Si(100)(2×1) with 0.5 ML NH2 and 0.5 ML H paired on each dimer, with NH2 confined to one side of the row, C atom (in C5H2F6O2; bonded to 3 F and C; one of 2 alike) of reacted hexafluoroacetylacetone (enol) (inserted into a surface Si-Si bond), coverage 0.85 per nm²
functional: HSE06 ΔSCF on r2SCAN+rVV10 geometries
remark: its lab check passed, but had no case like this; other products may be lower; less sure, as electrons probably drifted into a level that the hole pulls down
BE(C 1s) relative to E_vac of the surface prior to adsorption (single-line experimental calibration): 297.09 eV

hydroxylated monoclinic HfO2(001) surface (7.6 bridging OH/nm²), C atom (in C9H17N2Zr; bonded to H, 2 C and Zr; one of 5 alike) of the adsorbed product of the step O-H* + ZrCp(NMe2)3 → O-Zr(C5H5)(NMe2)2* + HNMe2, coverage 0.95 per nm²
functional: HSE06 ΔSCF on r2SCAN+rVV10 geometries
remark: its lab check passed, but had no case like this; the product may have lower forms
BE(C 1s) relative to E_vac of the surface prior to adsorption (single-line experimental calibration): 289.93 eV

clean c-TaN(100) with a distorted structure, C atom (bonded to 3 H and C; one of 6 alike) of intact adsorbed SiH2(NHtBu)2, coverage 0.65 per nm²
functional: r2SCAN ΔSCF on r2SCAN+rVV10 geometries
remark: its lab check passed, but had no case like this; the thin slab distorts; the surface is metastable, as it has a lower form; the slab is probably too thin, so it may be 0.4 eV off; the hole is probably overscreened in this small cell
C 1s BE (vs. E_F, one-point calibration to experiment): 286.29 eV

bare monoclinic ZrO2(-111), C atom (bonded to 3 H and N; C-N 1.46 Å) of intact adsorbed Sn(NMe2)4, coverage 0.75 per nm²
functional: HSE06 ΔSCF on r2SCAN+rVV10 geometries
remark: its lab check passed, but had no case like this
BE(C 1s) relative to E_vac of the surface prior to adsorption (single-line experimental calibration): 290.73 eV

bare RuAl(110), C atom (bonded to H and 2 C, and to Ru of the surface; one of 5 alike) of intact adsorbed NiCp2, coverage 1.00 per nm²
functional: RPBE ΔSCF on r2SCAN+rVV10 geometries
remark: its lab check passed, but had no case like this; partly dissociated, with a bond stretched by over 18%
C 1s BE (vs. E_F, one-point calibration to experiment): 284.02 eV

amorphous SiO2 surface at a coverage of 4.1 F atoms per nm², C atom (bonded to H, C and N; one of 2 alike) of intact adsorbed 1,3-dimethylimidazol-2-ylidene, coverage 0.69 per nm²
functional: r2SCAN ΔSCF on r2SCAN+rVV10 geometries
remark: its lab check passed, but had no case like this; one small patch, and a learned potential made the glass; the surface is metastable, as it has a lower form
BE(C 1s) relative to E_vac of the surface prior to adsorption (single-line experimental calibration): 292.02 eV

amorphous InGaZnO4 with 6.9 OH per nm², C atom (in C3H10NOSn; bonded to 3 H and N; one of 2 alike) of the adsorbed product of the step O-SnMe(NMe2)2* + H2O → O-SnMe(NMe2)(OH)* + HNMe2 (earlier: SnMe(NMe2)3 binds at O-H and loses NMe2 as HNMe2), coverage 0.86 per nm²
functional: PBEsol ΔSCF on r2SCAN+rVV10 geometries
remark: its lab check passed, but had no case like this; one small patch, and a learned potential made the glass; the surface is metastable, as it has a lower form; the product may have lower forms
BE(C 1s) relative to E_vac of the surface prior to adsorption (single-line experimental calibration): 290.57 eV

bare β-Si3N4(10-10), C atom (in CH3; bonded to 3 H, and to Si of the surface; one of 2 alike) of reacted InMe3 (split into CH3In (on N) and 2 × CH3 (on Si)), coverage 0.76 per nm²
functional: PBEsol ΔSCF on r2SCAN+rVV10 geometries
remark: its lab check passed, but had no case like this; other products may be lower
BE(C 1s) relative to E_vac of the surface prior to adsorption (single-line experimental calibration): 290.37 eV

pristine anatase TiO2(101), C atom (bonded to O and 2 C) of intact adsorbed acetone, coverage 0.86 per nm²
functional: HSE06 ΔSCF on r2SCAN+rVV10 geometries
remark: less sure, as electrons probably drifted into a level that the hole pulls down
BE(C 1s) relative to E_vac of the surface prior to adsorption (single-line experimental calibration): 294.15 eV

adsorbate-free 4H-SiC(11-20) surface, C atom (bonded to 3 H and C) of intact adsorbed EtSH, coverage 0.93 per nm²
functional: HSE06 ΔSCF on r2SCAN+rVV10 geometries
remark: its lab check passed, but had no case like this; at best metastable, as a reacted form is lower
BE(C 1s) relative to E_vac of the surface prior to adsorption (single-line experimental calibration): 290.70 eV
C 1s BE shift from the substrate signal: 2.80 eV

clean (110) surface of molybdenum, C atom (in C14H20HfO; bonded to 3 H and Hf, and to 2 Mo of the surface) of reacted Hf(MeCp)2Me(OMe) (rearranged), coverage 0.65 per nm²
functional: r2SCAN ΔSCF on r2SCAN+rVV10 geometries
remark: its lab check passed, but had no case like this; other products may be lower
C 1s BE (vs. E_F, one-point calibration to experiment): 283.89 eV

clean (110) surface of tungsten, C atom (bonded to 3 H and Al, and to W of the surface; one of 3 alike) of intact adsorbed AlMe3, coverage 0.88 per nm²
functional: RPBE ΔSCF on r2SCAN+rVV10 geometries
remark: its lab check passed, but had no case like this; at best metastable, as a reacted form is lower
C 1s BE (vs. E_F, one-point calibration to experiment): 283.44 eV